Formula & System & Method & Remark & Common logarithm of the forward reaction rate coefficient (per second, from the adsorbed state) at 250 °C \\
\hline
methylated amorphous SiO$_2$ with 2.8 Si-CH$_3$/nm² and 1.4 OH/nm² (model of SiOCH) & reaction [C5H9O2]* + Ru(tmm)(CO)3 → [C5H9O2]Ru(tmm)(CO)2* + CO (Ru(tmm)(CO)3 = tricarbonyl(trimethylenemethane)ruthenium) at a full inhibitor layer of pivalic acid (bound by tBuCOOH + OH* → C5H9O2* + H2O; 0.7 per nm²), 1.45 nm² cell, gas at 10 Pa & transition-state theory on HSE06-D3(BJ)//r²SCAN+rVV10 & not checked against measurements; an unconfirmed saddle; one patch of a glass that a learned potential made; the slab may have a lower form; with estimated vibrations & -7.8 \\
a-Si$_3$N$_4$ with 4.3 NH$_2$/nm² and 4.3 NH/nm² & reaction Mo(CO)6 → MoC6O6(NH2)* (in which the surface's Si-N bond parts, with what it took from the surface in brackets) at a full inhibitor layer of methanesulfonic acid (bound by MeSO3H + NH2* → CH3SO3* + NH3; 3.4 per nm²), 1.16 nm² cell, gas at 10 Pa & transition-state theory on ωB97M-V//r²SCAN+rVV10 & not checked against measurements; an unconfirmed saddle; its edge-sharing tetrahedra may be unusually reactive; one patch of a glass that a learned potential made; the slab has a lower form; with estimated vibrations & -12.4 \\